HSE06 ΔSCF on r2SCAN+rVV10 geometries gives a surface Al atom (bonded to 5 O, and to N of the adsorbate; 1.8 Å below the adsorbate-free surface's top heavy atom) beside intact adsorbed SiH3(NEt2) on non-crystalline Al$_{2}$O$_{3}$ carrying 7.2 OH per nm² of surface (surface concentration Γ = 0.90 nm⁻²) (remark: its lab check passed, but had no case like this; one small patch, and a learned potential made the glass; the surface is metastable, as it has a lower form; its calibration, in a metal, may not carry over) an Al 2p3/2 core ionization energy (relative to the vacuum level of the surface with no adsorbate, calibrated using one experimental peak) of 79.86 eV.